Simulation summary

PET-OMAD-S (machine-learned potential) gives the (001) surface of La3Bi2Te (Immm) (13.8 Å film) a surface energy of 0.71 J/m². PBEsol gives Fe substituting for Co in La5Co2Sn (Fmmm) (1 in 8) a substitution energy of 0.51 eV. HSE06 predicts that Mg-site Pb (PbMg) in tetragonal Al7MgBa2 (#115) (sublattice concentration 1/4) has a substitution energy of 0.03 eV. PET-MAD-S 1.6 (machine-learned potential) predicts that triclinic GaAl5V4 (#2) has a bulk modulus of 132 GPa. HISS+SOC gives the hexagonal AlPt2Y3Mg3 (10-10) surface (#189) (6.4 Å thin film) (remark: doubtful: it includes the strain energy of another functional's geometry) a surface energy of 1.28 J/m². LDA gives monoclinic Al7Ni5Rh2 (#10) a density of states within about 0.4 eV of the Fermi level of 0.433 states/eV per atom. PET-OMat-S (machine-learned potential) predicts that tetragonal Ga2ZnAuBa (#119) has a shear modulus (Hill average) of 13.87 GPa, a Young's modulus (Hill average) of 37.93 GPa, an elastic constant C11 of 80.30 GPa, an elastic constant C12 of 16.17 GPa, an elastic constant C13 of 45.76 GPa and an elastic constant C33 of 54.90 GPa. optPBE-vdW predicts that W4Se3Te5 (Cm) has a calculated band gap of 0.81 eV. SCAN predicts that the trigonal CdTlSbCl6 (11-20) surface (#149) (13.7 Å thin film) has an ionization energy of 6.93 eV. PBEsol gives the neutral F interstitial (F_i) in tetragonal IrSc2O6 (#136) (36-atom host supercell, chemical potentials taken from the elemental phases) a formation energy of -0.79 eV. WC gives P-site Ge (GeP) in triclinic GaIn2PAs2 (#1) (sublattice concentration 1/6) a calculated gap between filled and empty levels of 0.000 eV. BEEF-vdW gives orthorhombic Zn3AuBa2 (#69) a density of states within about 0.4 eV of the Fermi level of 0.714 states/eV per atom. r2SCAN gives Cu-site Co (CoCu) in L10 CuAu (#123) (sublattice concentration 1/16) a density of states within about 0.4 eV of the Fermi level of 0.304 states/eV per atom, a net spin moment of the cell of 2.056 μB and a largest spin moment on one atom of 2.139 μB. HSE12s predicts that a substitutional Ru atom (RuNb) in cubic niobium (#229) (sublattice concentration 1/32) has a density of states within about 0.4 eV of the Fermi level of 1.169 states/eV per atom. HSE06 gives the monoclinic TaVO4 (001) surface (#14) (7.5 Å thin film) a mean distance to the nearest neighbour of 1.911 Å, a distance between the film's outermost nuclei of 6.597 Å and a shortest distance between two atoms of 1.844 Å. As measured, Rb (Im-3m) has a work function of 2.26 eV (polycrystal, 298 K). r2SCAN predicts that the tetragonal rubidium (001) surface (#139) (21.3 Å thin film) has a work function of 2.06 eV. r2SCAN gives Co substituting for Cu in Sc4Rh2AuCu (R-3m) (1 in 4) a substitution energy of 0.21 eV. HISS predicts that the tetragonal Cu4Ni2Ca (101) surface (#139) (11.3 Å thin film) (remark: doubtful: it includes the strain energy of another functional's geometry) has a surface energy of 1.44 J/m². r2SCAN gives the monoclinic TlMgCsTe2 (010) surface (#12) (7.0 Å thin film) (remark: doubtful: it includes the strain energy of another functional's geometry) a surface energy of 0.27 J/m². HSE06 predicts that the rhombohedral Mn2MgF6 (0001) surface (#148) (10.1 Å thin film) has a surface energy of 0.17 J/m². HISS gives tetragonal BiIn3Te4 (#139) a calculated band gap of 0.00 eV. r²SCAN+rVV10 gives BaN6 (P21/m) a calculated widest gap near the Fermi level of 4.220 eV and a calculated gap between filled and empty levels of 4.220 eV. vdW-DF3-opt2 predicts that the hexagonal Pd3Pt3Mo (0001) surface (#176) (9.0 Å thin film) has a density of states within about 0.2 eV of the Fermi level of 0.932 states/eV per atom. HSE06 gives triclinic Al2Ga4PAs5 (#1) a calculated widest gap near the Fermi level of 1.861 eV and a calculated gap between filled and empty levels of 1.861 eV.